Computed values

Boltzmann transport at a constant relaxation time (r²SCAN's bands fitted to HSE06's, with spin-orbit coupling) run on Co2Ge3Te3 in R-3, temperature: 600, bands: hse06, doping: 21 finished: Seebeck coefficient at 600 K and a hole concentration of 10²¹ cm⁻³ in the constant relaxation time approximation = 94 μV/K, conductivity effective mass m*c at 600 K for a hole concentration of 10²¹ cm⁻³ = 0.63 m_e, Nv*K* at 600 K for a hole density of 10²¹ cm⁻³ = 4.3, p-type PF_max (600 K, τ = 10 fs) = 42.0 μW/(cm K²), p-type PF_max (best axis, 600 K, τ = 10 fs) = 49.9 μW/(cm K²), p-type PF_best/PF_worst at 600 K and the optimal doping for the best axis = 1.9
Boltzmann transport at a constant relaxation time (r²SCAN's bands fitted to HSE06's, without spin-orbit coupling) run on Cs3RbAuCl3 in Pm-3m, temperature: 600, bands: hse06, doping: 21 finished: Seebeck coefficient at 600 K and a hole concentration of 10²¹ cm⁻³ in the constant relaxation time approximation = 46 μV/K, conductivity effective mass m*c at 600 K for a hole concentration of 10²¹ cm⁻³ = 1.03 m_e, Nv*K* at 600 K for a hole density of 10²¹ cm⁻³ = 0.6, p-type PF_max (600 K, τ = 10 fs) = 7.6 μW/(cm K²), p-type PF_max (best axis, 600 K, τ = 10 fs) = 7.6 μW/(cm K²), p-type PF_best/PF_worst at 600 K and the optimal doping for the best axis = 1.0
Boltzmann transport at a constant relaxation time (r²SCAN's bands fitted to HSE06's, with spin-orbit coupling) run on Ba2PbRaTe4 in Cmmm, temperature: 600, bands: hse06, doping: 21 finished: Seebeck coefficient at 600 K and a hole concentration of 10²¹ cm⁻³ in the constant relaxation time approximation = 121 μV/K, conductivity effective mass m*c at 600 K for a hole concentration of 10²¹ cm⁻³ = 1.91 m_e, Nv*K* at 600 K for a hole density of 10²¹ cm⁻³ = 1.3, p-type PF_max (600 K, τ = 10 fs) = 22.7 μW/(cm K²), p-type PF_max (best axis, 600 K, τ = 10 fs) = 27.3 μW/(cm K²), p-type PF_best/PF_worst at 600 K and the optimal doping for the best axis = 1.7
a constant relaxation time in r²SCAN with spin-orbit coupling run on CdCu2S4Si in I-42m, temperature: 600, doping: 21 finished: Seebeck coefficient at 600 K and a hole concentration of 10²¹ cm⁻³ in the constant relaxation time approximation = 202 μV/K